- FePd(11-20) (R-3m, no. 166), 5.4 Å film: DFT (LDA) work function 4.62 eV
- rutile-type RuO2(001), 7.7 Å film: RPBE density of states within about 0.2 eV of the Fermi level 0.491 states/eV per atom